Calculated properties

We ran ωB97M-V//ωB97X-D3(BJ) on the gas-phase dissociation SiCpH⁺ → SiCp⁺ + H (remark: not checked against measurements) and found that its dissociation energy at 0 K is 0.51 eV.

We ran ωB97M-V//ωB97X-D3(BJ) on the gas-phase dissociation ReO2Br⁻ → ReOBr⁻ + O (remark: not checked against measurements) and found that its dissociation energy at 0 K is 7.04 eV.